When the (010) Mg2SSe surface (space group Pmmn, orthorhombic) (film thickness 21.3 Å) is calculated with DFT-HSE06, the ionization energy is 5.51 eV.

When the (110) ZnCaBa surface (space group P4/nmm, tetragonal) (film thickness 5.4 Å) is calculated with PET-OMat-S (machine-learned potential), the surface energy is 0.35 J/m2.

We ran DFT-PBEsol on the (11-20) Au4LaBa surface (space group P6/mmm, hexagonal) (film thickness 4.8 Å) and found that its work function is 3.99 eV.

When a lead substitutional on aluminum (site 6 of 6) in Al6N2P3As (space group Cm, monoclinic) (substitution level 1/18) is calculated with DFT-HSE06, the theoretical widest gap near the Fermi level is 0.551 eV and the theoretical gap between filled and empty levels is 0.000 eV.